First-principles data

Sc₂FeCuCo₄C₂ [I4/mmm] / SevenNet-l3i5 (machine-learned potential) / bulk modulus 157 GPa
Fe₂AlGa₃O₈ [R3̄m] / MACE-MPA-0 (machine-learned potential) (remark: not the ground state) / bulk modulus 168 GPa
BaCaZn2Sn2 [P-3m1] / PBEsol / bulk modulus 43 GPa
YLaSi2 [Amm2] / PBEsol / bulk modulus 82 GPa
Ca6Mg2CuAg3 [I4mm] / PET-OMat-S (machine-learned potential) / bulk modulus 29 GPa
InB₃As₂SbP [Pm] / PET-MAD-S 1.6 (machine-learned potential) / bulk modulus 74 GPa
HfTa₃CN₃ [Pm3̄m] / PBEsol / bulk modulus 336 GPa
W₂MoAl [Ama2] / PBEsol / bulk modulus 258 GPa